First-principles data

Calculations on Ba₄Sr₂Ca₃ (001) in C2/m, monoclinic (9.9 Å film) with r2SCAN yield a mean distance to the nearest neighbour of 3.988 Å, a distance between the film's outermost nuclei of 7.133 Å and a shortest distance between two atoms of 3.858 Å.
Calculations on the (001) surface of Ti2TaMo6 in C2/m (8.2 Å film) with r2SCAN yield a mean distance to the nearest neighbour of 2.605 Å, a distance between the film's outermost nuclei of 7.287 Å and a shortest distance between two atoms of 2.447 Å.
Calculations on RhCo₂ (100) in P4/nmm, tetragonal (10.3 Å film) with PBEsol yield a mean distance to the nearest neighbour of 2.420 Å, a distance between the film's outermost nuclei of 8.997 Å and a shortest distance between two atoms of 2.335 Å.
Calculations on LaPdIn₂ (001) in Cmcm, orthorhombic (11.2 Å film) with r2SCAN yield a mean distance to the nearest neighbour of 2.881 Å, a distance between the film's outermost nuclei of 10.22 Å and a shortest distance between two atoms of 2.756 Å.